Calculated properties

| formula | space group | method | result |
|---|---|---|---|
| RbSrCl3 | Pnma | r²SCAN+rVV10 | electron mass (along a) 0.43 m_e; electron mass (along c) 0.43 m_e; electron mass (along b) 0.44 m_e |
| EuLiBS₃ | Pnma | r2SCAN | electron mass (along b) 0.69 m_e; electron mass (along c) 0.89 m_e; electron mass (along a) 4.4 m_e |
| CoTmCsS₃ | Cmcm | r²SCAN+rVV10 | electron mass (along c) 1.8 m_e; electron mass (along a) 3.2 m_e |
| palladium diarsenide (PdAs₂) | C2/c | r2SCAN | electron mass (along b) 0.15 m_e; electron mass (at 3° from c) 0.19 m_e; electron mass (at 3° from the normal to the bc plane) 0.43 m_e |
| Ta₂MnCa₂O₈ | C2/c | r²SCAN+U | electron mass (at 15° from c) 2.7 m_e; electron mass (at 15° from the normal to the bc plane) 7.8 m_e; electron mass (along b) 45 m_e |
| U₃LiK₃S₈ | R-3m | r²SCAN+rVV10 | electron mass (in the ab plane) 3.1 m_e |
| VTaBaO₆ | P3 | r2SCAN | electron mass (in the ab plane) 8.8 m_e; electron mass (along c) 25 m_e |
| BiY₂Tl₃Se₆ | C2/m | r²SCAN+rVV10 | electron mass (along [10−1]) 0.15 m_e; electron mass (at 6° from [101]) 0.40 m_e; electron mass (along b) 0.41 m_e |
| HgCa₂K₃F₉ | P-3m1 | r2SCAN | electron mass (in the ab plane) 0.97 m_e; electron mass (along c) 1.2 m_e |
| C₈H₈N₂O₄S₂ | P2₁/c | r²SCAN+rVV10 | electron mass (at 17° from the normal to the bc plane) 1.0 m_e; electron mass (at 17° from c) 3.2 m_e; electron mass (along b) 9.8 m_e |
| URb₂Sb₂Se₆ | C2/m | r²SCAN+rVV10 | electron mass (at 6° from a) 17 m_e; electron mass (along b) 34 m_e |
| NaBeCrS3 | Cmcm | r2SCAN | electron mass (along c) 0.40 m_e; electron mass (along a) 3.8 m_e |